DFT results

| Formula | Symmetry | System | Theory | Remark | Binding energy (positive if they attract) (v_Ga(-2) + v_O(+2) → v_Ga–v_O(0)) [eV] |
|---|---|---|---|---|---|
| ZnGaInO4 | P2/m, monoclinic | vacancy–vacancy complex (V_Ga–V_O), chemically ordered alloy | PBE0 | v_Ga(-2) can rearrange into a lower defect; v_Ga can rearrange into a lower defect | 2.61 |